Simulation summary

bare Pd(111) surface, surface Pd atom (bonded to 9 Pd, and to W of the adsorbate; 0.1 Å below the adsorbate-free surface's top heavy atom) beside reacted W(CO)6 (split into C5O5W (on Pd) and CO (on Pd)), θ = 0.95 nm⁻² by r2SCAN+rVV10 (remark: other products may be lower) → shortest bond length Pd-Pd 2.65 Å, longest bond length Pd-Pd 3.06 Å, bond length Pd-W (to the adsorbate) 2.58 Å